Simulation summary

* Ba2Bi2Se5 (space group P-3m1), Te substituting for Se (next to 3 Bi), 1 in 20: HSE06+D3(BJ) calculated widest gap near the Fermi level 0.953 eV, calculated gap between filled and empty levels 0.953 eV